Calculated properties

formula; theory; remark; result
the reaction cyclo[C(CH(CH2)2)CHCC(CH3)(O)CHCH]* → cyclo[C(CH(CH2)2)CCHC(CH3)(O)CCH]* + H* on Ru(10-15); r²SCAN+rVV10//rev-vdW-DF2; the same calculation in rev-vdW-DF2 missed its lab check; activation barrier from the adsorbed reactant 0.83 eV
the reaction CH3C(O)2CHC(CH3)O* → CH3C(O)2CHC(CH2)O* + H* on Mo(110); RPBE//rev-vdW-DF2; -; activation barrier from the adsorbed reactant 0.54 eV
AlH₃(N(CH₃)₃)* decomposition to AlH₃* and N(CH₃)₃* over Rh(111); r²SCAN+rVV10//rev-vdW-DF2; "the same calculation in rev-vdW-DF2 missed its lab check; it probably has a faster way to split; the slab's lower magnetic state isn't used"; "activation barrier from the adsorbed reactant 1.61 eV; energy of the transition state relative to the gas-phase reactant -3.04 eV"
elementary step cyclo[C(CHCH)CCHCHCH]* → cyclo[C(CCH)CCHCHCH]* + H* on the Ir(211) surface; optB88-vdW//rev-vdW-DF2; the same calculation in rev-vdW-DF2 missed its lab check; activation barrier from the adsorbed reactant 0.75 eV
reaction MoF* → Mo* + F* on Mo/Si-terminated tetragonal MoSi2(110); r²SCAN+rVV10//rev-vdW-DF2; the same calculation in rev-vdW-DF2 missed its lab check; activation barrier from the adsorbed reactant 1.09 eV
reaction Ni(EtCp)2* → Ni(cyclo[C(CHCH3)CHCHCHCH])(EtCp)* + H* on Al/Ni-terminated NiAl(110); rev-vdW-DF2; this method missed its lab check; "activation barrier from the adsorbed reactant 0.87 eV; energy of the transition state relative to the gas-phase reactant -0.17 eV"